{"compound": "Ag3PoF7", "space_group": "#8", "method": "r2SCAN meta-GGA", "hole effective mass at 9° from the a axis [mₑ]": 4.0, "effective mass of holes at 9° to the ab-plane normal [mₑ]": 20, "effective mass of holes in the b direction [mₑ]": 45}
{"compound": "K3AgPb2O6", "space_group": "#12", "method": "r2SCAN meta-GGA", "effective mass of holes in a direction inclined at 13° to [10−1] [mₑ]": 1.6, "effective mass of holes in a direction inclined at 9° to [101] [mₑ]": 9.6, "effective mass of holes in the b direction [mₑ]": 18}
{"compound": "FrCmTe2", "space_group": "#194", "method": "r²SCAN+rVV10", "hole effective mass in the ab plane [mₑ]": 0.52}
{"compound": "silicon(IV) selenide", "space_group": "#14", "method": "r²SCAN+rVV10", "hole effective mass along the a axis [mₑ]": 1.3, "effective mass of holes in the b direction [mₑ]": 1.7, "mh* (∥ c) [mₑ]": 20}